{"formula": "Fe(C4H4N8)(SCN)2·2H2O", "sg": "P-1, #2", "case": "conduction-band electrons", "xc": "HSE06 with spin–orbit coupling", "remark": "The electrons are so heavy that they may hop rather than move in bands, which the calculation assumes", "300 K Seebeck coefficient when doped to 1e+18 carriers per cubic centimeter [μV K⁻¹]": -718, "300 K Seebeck coefficient when doped to 1e+19 carriers per cubic centimeter [μV K⁻¹]": -520, "300 K Seebeck coefficient when doped to 1e+20 carriers per cubic centimeter [μV K⁻¹]": -322, "300 K Seebeck coefficient when doped to 1e+21 carriers per cubic centimeter [μV K⁻¹]": -120}
{"formula": "Cd3BeS4", "sg": "I-42m", "case": "holes", "xc": "r2SCAN with spin–orbit coupling", "300 K Seebeck coefficient when doped to 1e+18 carriers per cubic centimeter [μV K⁻¹]": 564, "300 K Seebeck coefficient when doped to 1e+19 carriers per cubic centimeter [μV K⁻¹]": 369, "300 K Seebeck coefficient when doped to 1e+20 carriers per cubic centimeter [μV K⁻¹]": 198, "300 K Seebeck coefficient when doped to 1e+21 carriers per cubic centimeter [μV K⁻¹]": 85}